- amorphous In-Ga-Zn oxide (In:Ga:Zn = 2:1:3), Ga atom (bonded to 4 O; to 5 O without the defect; 2.95 Å from the defect) at interstitial H (charge -1; as a hydroxyl; nearest metals Zn at 2.5 Å, Zn at 2.6 Å, In at 2.8 Å, Ga at 3.0 Å and In at 3.2 Å): DFT (r2SCAN) (remark: not checked against measurements; a learned potential made the glass; it may ionize in a larger cell; metals trap two of the electrons, and in HSE06 such forms are almost never as stable as charge +1; includes a lasting rearrangement of the glass; without the cell's charged background, about 0.2 eV higher per unit of positive charge; with the core hole its sign may differ) Ga 1s binding energy shift without final-state effects, relative to the Ga average in the defect-free film 0.26 eV, initial-state Ga 1s core-level binding energy shift relative to the same atom in the defect-free structure 0.37 eV
- cubic SrTiO3 (Pm-3m) with F on 1.23% of the O sites (6.2×10²⁰ cm⁻³), periodic array of neutral dopants, at the undoped r2SCAN lattice, no spin-orbit coupling: LAK on r²SCAN geometries (remark: not checked against measurements; forms that distort the whole host were lower) Fermi level position with respect to the conduction band edge (EF − Ec) 0.107 eV
- α-cristobalite SiO2(101) with 4.9 single silanols per nm², reaction O-Si(OH)(OEt)2* + H2O → O-Si(OH)2(OEt)* + EtOH (co-reactant's ligand exchange; following O-H* + Si(OEt)4 → O-Si(OEt)3* + EtOH and then O-Si(OEt)3* + H2O → O-Si(OH)(OEt)2* + EtOH; the grafted Si is bonded to one O of the surface), 1.63 nm² cell: transition-state theory on HSE06-D3(BJ)//r²SCAN+rVV10 with a CCSD(T) cluster correction (remark: r2SCAN+rVV10 missed its lab check on barriers; a higher saddle may lie on the way) log10 of the pseudo-first-order rate constant (s⁻¹) for reaction of a free site with the gas at 1 Torr and 100 °C -8.1, log10 of the pseudo-first-order rate constant (s⁻¹) for reaction of a free site with the gas at 1 Torr and 200 °C -6.2, log10 of the pseudo-first-order rate constant (s⁻¹) for reaction of a free site with the gas at 1 Torr and 300 °C -5.0, log10 of the pseudo-first-order rate constant (s⁻¹) for reaction of a free site with the gas at 1 Torr and 400 °C -4.1, log_10 k(100 °C) for barrier crossing by the adsorbed reactant (k in s⁻¹) -6.2, log_10 k(200 °C) for barrier crossing by the adsorbed reactant (k in s⁻¹) -2.4
- GaSb, antisite Sb on the Ga sublattice, spin state with total moment 0 μB for defect charge +2 and 1 μB for defect charge +1: HISS (remark: this method missed its lab check) ε(2+/+) − Ev 0.52 eV, Ec − ε(2+/+) 0.56 eV
- monoclinic HfO2 (P21/c), Mg on Hf's site next to N on O's site, charge 0, spin 1/2, on the O site with 3 Hf at a mean 2.08 Å, about C1 symmetry, nucleus: Hf with 7 O at 2.05 to 2.25 Å, 3.02 Å from the atom with the most spin: PBEsol on HSE06 geometries net spin within the atom's Voronoi cell 0.008 electrons
- NbAl3 (I4/mmm), Cu migration by the vacancy mechanism, on Al's site, paired with a vacancy of Al: RPBE on r²SCAN geometries (remark: the same calculation in r2SCAN missed its lab check) activation energy for diffusion with a frozen-in vacancy concentration 1.54 eV
- acid attack by aqueous H3O⁺ on the silicon nitride model cluster Si(OH)3-NHSiH3 with hydrolysis of its Si–N bond, with 1 more explicit water and 1 M etchant, adduct-forming associative path: PBE0-D3(BJ)/SMD//B3LYP-D4 (remark: this method missed its lab check; with so few waters the barrier may be far off; ωB97M-V's Si-N barriers are far below those from measured etch rates) effective activation Gibbs energy at 25 °C (maximum rise above the lowest preceding minimum, reactants included) 25.0 kJ mol⁻¹, base-10 logarithm of the per-bond Eyring rate in s⁻¹ at 25 °C and an etchant concentration of 1 mol L⁻¹ 8.4
- In2O3 in the amorphous phase, O atom (bonded to 4 In; 3.36 Å from the defect) at an O vacancy holding one H (charge +1; as H on metal; the missing O was bonded to 4 In; nearest metals In at 2.3 Å, In at 2.4 Å, In at 2.5 Å, In at 2.5 Å and In at 3.0 Å): DFT (r2SCAN) (remark: such values missed their lab check; a learned potential made the glass) oxygen-17 quadrupolar coupling C_Q 1.79 MHz, quadrupolar asymmetry 0.27